DFT results

We ran optB86b-vdW on BiHg$_2$F$_5$ [Amm2] and found that its ρ is 8.53 g/cm³.
When Y$_3$Ir$_2$Ge$_3$ [Cmcm] is calculated with r²SCAN, the ρ is 8.96 g/cm³, the signed distance to the hull of all other phases (positive above) is 0 meV/atom, the cohesion energy is 5.80 eV per atom and the D(E$_F$) is 0.38 per eV per atom.
When Zr$_6$FeSe$_2$ [P$\bar{6}$2m] is calculated with r²SCAN, the ρ is 7.21 g/cm³, the signed distance to the hull of all other phases (positive above) is 42 meV/atom, the cohesion energy is 5.57 eV per atom and the D(E$_F$) is 0.84 per eV per atom.
We ran GGA-PBEsol on BaCd$_5$ [P6/mmm] and found that its ρ is 7.64 g/cm³ and its D(E$_F$) is 0.43 per eV per atom.
We ran r2SCAN+rVV10 on Zr$_4$B$_2$SbTe [P$\bar{6}$m2] and found that its ρ is 6.89 g/cm³, its signed distance to the hull of all other phases (positive above) is 98 meV/atom, its cohesion energy is 6.07 eV per atom and its D(E$_F$) is 0.44 per eV per atom.
When Pd$_2$TbP$_2$ [I4/mmm] is calculated with r²SCAN, the ρ is 8.75 g/cm³, the signed distance to the hull of all other phases (positive above) is 22 meV/atom and the D(E$_F$) is 0.23 per eV per atom.
We ran r²SCAN on Sr$_3$Y$_3$Cu$_4$Si$_2$ [P3m1] and found that its ρ is 4.25 g/cm³ and its cohesion energy is 3.93 eV per atom.
Measurements on PtAl (P213) find a density of 12.8 g/cm³ (X-ray). When PtAl [P$\bar{6}$m2] is calculated with GGA-PBE, the ρ is 12.08 g/cm³, the signed distance to the hull of all other phases (positive above) is 237 meV/atom, the cohesion energy is 5.28 eV per atom and the D(E$_F$) is 0.25 per eV per atom.